Calculated properties

With MACE-MPA-0 (machine-learned potential), we obtain for Sc2PbTiO6 [No. 146] (+2.4% biaxial strain in the (0001) plane) a volume of 13.2 Å³/atom.
Calculations on CsRbK2S2 [P4mm] with r²SCAN yield a mean electron effective mass of 0.33 m_e.
Calculations on TiNbCAs [P63mc] with r²SCAN yield a lattice constant a of 3.277 Å, a lattice constant c of 11.85 Å, a density of 6.863 g/cm³ and a mean distance to the nearest neighbour of 2.303 Å.
Calculations on Y2NiZnSi2 [No. 25] (at 7.5 GPa) with HSEsol (remark: doubtful: the cell's symmetry or starting geometry may have kept it from a lower structure) yield a density of states within about 0.2 eV of the Fermi level of 0.464 states/eV per atom.
Calculations on Y4Se3SCl4 [Fmm2] (+0.75% shear strain between [100] and [001]) with vdW-DF yield an energy relative to the unstrained cell of 0.027 meV/atom and a shear stress of 0.039 GPa.
With PET-MAD-S 1.6+D3(BJ) (machine-learned potential), we obtain for Cs2CaThSe4 [No. 10] a bulk modulus of 34 GPa.
Calculations on MoV2TaC4 [No. 25] with r²SCAN yield a volume of 9.9 Å³/atom.
With SOGGA, we obtain for KNaZn2As2 [No. 164] a mean electron effective mass of 0.05 m_e.
Calculations on GaPbIO6 [No. 149] with GGA-PBEsol yield a static dielectric constant of 17.6.
Calculations on CrB-type SrSi [Cmcm] with r²SCAN yield a bulk modulus of 47 GPa.
Calculations on Ba2AgCu [P4/mmm] with MS1 yield a density of states within about 0.2 eV of the Fermi level of 0.942 states/eV per atom.
With GGA-PBEsol, we obtain for PdSeO4 [No. 15] (on the lattice of PdSO4) a mean distance to the nearest neighbour of 1.728 Å and a mean distance from the Se site to its 4 nearest neighbours of 1.677 Å.
Calculations on YBiO4 [No. 141] with r²SCAN yield a static dielectric constant of 16.2.
Calculations on Ni3Pd3In2Sn4 [No. 44] with HSE yield a calculated band gap of 0.00 eV.
With LDA, we obtain for NaAgHgGeSSe3 [No. 1] (remark: doubtful: it includes the strain energy of another functional's geometry) a formation energy of -0.38 eV/atom.
With LDA, we obtain for CaNi2InZn2 [P-3m1] (remark: doubtful: it includes the strain energy of another functional's geometry) a formation energy of -0.20 eV/atom.
With HSE, we obtain for Ta2V2WCr [P4mm] a density of states within about 0.4 eV of the Fermi level of 0.851 states/eV per atom and an energy of mixing from Ta4WCr and V4WCr in the P4/mmm structure of 17.25 meV/atom.
With HISS, we obtain for Ga3AsSb2 [P63mc] (on the lattice of Al3AsSb2) a calculated band gap of 0.27 eV.
With HSE, we obtain for MgInNO [No. 26] a calculated smallest direct gap of 1.790 eV and a hole mass (harmonic mean over directions) of 1.446 m_e.
Calculations on AsF3 [No. 40] with rVV10 (remark: without LO-TO splitting) yield a highest zone-center phonon frequency of 624 cm-1.
With SevenNet-l3i5+D3(BJ) (machine-learned potential), we obtain for RbK3Zn2As2H2 [No. 6] (-3.6% uniaxial strain along [001]) an energy relative to the unstrained cell of 0.861 meV/atom and a uniaxial stress, positive in tension of -0.323 GPa.
Calculations on In2Al4N3Sb3 [No. 156] with MACE-MPA-0 (machine-learned potential) (remark: doubtful: it relaxed to a cell whose proportions differ from the given one's by over 8%) yield a bulk modulus of 58 GPa.
With optB88-vdW, we obtain for IrAgCu2Al4 [No. 156] a density of states within about 0.2 eV of the Fermi level of 0.230 states/eV per atom.
Calculations on Lu2MoO6 [No. 121] with TM yield a volume of 13.6 Å³/atom.
Calculations on ZnIn4P4Se [No. 160] with HSE yield a mean electron effective mass of 0.09 m_e.
Calculations on RbCs2As [Fm-3m] with HSE yield a calculated smallest direct gap of 1.420 eV and a hole mass (harmonic mean over directions) of 0.928 m_e.
Calculations on Ba2CdF6 [No. 164] with mBEEF yield a volume of 16.5 Å³/atom.
With HSE, we obtain for MoRh2 [No. 63] (on the lattice of MoPd2) a density of states within about 0.2 eV of the Fermi level of 0.658 states/eV per atom.
Calculations on B7N6P [R3m] with GFN1-xTB (tight binding) yield a volume of 6.7 Å³/atom.
Calculations on Sb2ScAlO6 [R3m] with GGA-PBEsol yield an elastic Debye temperature of 396.6 K.
With GGA-PBEsol, we obtain for NiSi [No. 129] a lowest optical phonon at the zone centre (negative if imaginary) of 189.6 cm⁻¹.
Calculations on MgPd5As [No. 123] with SCAN yield a density of states within about 0.2 eV of the Fermi level of 0.352 states/eV per atom.